Q: What does r2SCAN on HSE06 geometries give for a Pd substitutional in C (carbon) (Fd-3m, cubic) (charge -2, spin 1, about C3v symmetry, nucleus: Pd with 12 C at 1.88 to 2.56 Å, part of the defect and with the most spin)?
A: The net spin on the atom (in its Voronoi cell) is 0.594 electrons.

Q: What does DD-PBE0 on HSE06 geometries give for a Be substitutional in diamond cubic elemental silicon (Fd-3m, cubic) (charge -1, spin 1/2, about Cs symmetry, nucleus: Si with 4 Si at 2.36 to 2.38 Å, 5.78 Å from the atom with the most spin, mean of 2 alike) (remark: probably depends on the cell's size)?
A: The net spin on the atom (in its Voronoi cell) is 0.030 electrons.